## OH-terminated α-Al$_{2}$O$_{3}$(0001) with 15.3 bridging OH nm⁻², band of the bend of OH bonded to two Al and Ru (the 2nd highest in wavenumber of 3 such; one mode per cell) at the reacting site after the step O-H* + Ru(EtCp)2 → O-Ru(EtCp)* + EtCpH, A$_{cell}$ = 1.4 nm²
r²SCAN+rVV10 results
remark: such values missed their lab check in r2SCAN+rVV10; the product may have lower forms
harmonic wavenumber: 1036 cm-1
harmonic wavenumber with D in place of H: 770 cm-1

## hydroxylated monoclinic HfO2(001), with 7.6 bridging OH per nm², band of the bend of OH bonded to two Hf (the 3rd highest in wavenumber of 4 such; 3 modes per cell) at the reacting site after the step O-H* + MoO2Cl2 → O-MoO2Cl* + HCl, 1.1 nm² cell
r²SCAN+rVV10 results
remark: such values missed their lab check in r2SCAN+rVV10; the product may have lower forms
harmonic wavenumber (intensity-weighted mean): 772 cm-1
harmonic wavenumber with D in place of H: 583 cm-1